DFT results

At the DFT (r2SCAN) level, CoAl [Pm-3m] (in biaxial tension in (100), equal strains in the plane, free along its normal) (remark: run without spin, though a magnetic state lies lower at the highest stress; past the first instability in r2SCAN) shows a shortest Co–Al bond length at peak stress among bonds present in the unstrained crystal of 2.72 Å and a largest separation of initially neighbouring cobalt and aluminum atoms at the highest stress reached of 2.72 Å.